Calculations on a neutral vacant Ga site (VGa) (next to 8 Ta) in Ta6Ga5 (space group P63/mmc) (44-atom cell) with PBEsol yield a density of electronic states g(E) within roughly 0.4 eV on either side of the Fermi level of 0.466 states/eV per atom.

Calculations on Sc2TaC2 (space group C2/c) with MS-B86bl yield a density of electronic states g(E) within roughly 0.4 eV on either side of the Fermi level of 0.388 states/eV per atom.

With HSE06, we obtain for neutral interstitial O (O_{i}) in Hf4SnC2Bi (space group P-6m2) (32-atom cell) a density of electronic states g(E) within roughly 0.4 eV on either side of the Fermi level of 0.301 states/eV per atom.

With HSE06, we obtain for a neutral vacant Ti site (VTi) (site 3 of 5) in WTi5C4Si2 (space group P3m1) (48-atom cell) a density of electronic states g(E) within roughly 0.4 eV on either side of the Fermi level of 0.206 states/eV per atom.

With r2SCAN+SOC, we obtain for Zr substituting for Ga (Zr_{Ga}) in V2GaC MAX phase (1 in 8) a density of electronic states g(E) within roughly 0.4 eV on either side of the Fermi level of 0.576 states/eV per atom.

With r2SCAN, we obtain for Ca substituting for Mg in Mg2Pt6B (space group Fm-3m) (1 in 8) a density of electronic states g(E) within roughly 0.4 eV on either side of the Fermi level of 0.465 states/eV per atom.

With LDA, we obtain for Cd substituting for Cu (CdCu) in CaCuO2 (space group P4/mmm) (1 in 8) a density of electronic states g(E) within roughly 0.4 eV on either side of the Fermi level of 0.166 states/eV per atom.

With vdW-DF2, we obtain for MgSc2TaN4 (space group P2/m) a density of electronic states g(E) within roughly 0.4 eV on either side of the Fermi level of 0.174 states/eV per atom.

With PBEsol, we obtain for a neutral vacant Sn site (VSn) in Ba3Sn2BiO9 (space group P-3m1) (30-atom cell) (remark: doubtful: a missing or small moment may come from starting with too little spin, or none) a density of electronic states g(E) within roughly 0.4 eV on either side of the Fermi level of 0.589 states/eV per atom.

Calculations on neutral interstitial Ti (Ti_{i}) in Ba2TiNbO6 (space group Fm-3m) (40-atom cell) with r2SCAN yield a density of electronic states g(E) within roughly 0.4 eV on either side of the Fermi level of 0.238 states/eV per atom.

Calculations on a neutral vacant In site (VIn) (4-fold site) in LaPdAg2In4 (space group R-3m) (32-atom cell) with HSE06 yield a density of electronic states g(E) within roughly 0.4 eV on either side of the Fermi level of 0.370 states/eV per atom.

Calculations on La2Sc4As2S (space group Cm) with AM05 yield a density of electronic states g(E) within roughly 0.4 eV on either side of the Fermi level of 1.032 states/eV per atom.

With r2SCAN+SOC, we obtain for Ca2Ir3PdGe4 (space group P-4m2) a density of electronic states g(E) within roughly 0.4 eV on either side of the Fermi level of 0.496 states/eV per atom.

With r2SCAN, we obtain for Hg substituting for In (site 2 of 2) in Mg12PtIn3 (space group P4/mmm) (1 in 6) a density of electronic states g(E) within roughly 0.4 eV on either side of the Fermi level of 0.385 states/eV per atom.

Calculations on Ge substituting for Al in YScPt4Al2 (space group P-6m2) (1 in 8) with PBEsol yield a density of electronic states g(E) within roughly 0.4 eV on either side of the Fermi level of 0.492 states/eV per atom.

Calculations on W substituting for Mo (WMo) in Chevrel-phase Mo6BiSe8 (1 in 12) with MS-PBEl (remark: doubtful: the cells may differ in a second way, such as a distortion that only some of them made, so their differences needn't come from the stated change) yield a density of electronic states g(E) within roughly 0.4 eV on either side of the Fermi level of 0.377 states/eV per atom.